First-principles data

CrRbF$_{6}$ in R-3, no. 148, (11-20) slab, 11.3 Å film by DFT (PBEsol) → largest local magnetic moment (spin contribution) 0.893 μB
VTe5 in Cmcm by DFT (PBEsol) → electronic DOS in a window of about ±0.4 eV centered on the Fermi energy 0.388 states/eV per atom, largest local magnetic moment (spin contribution) 1.157 μB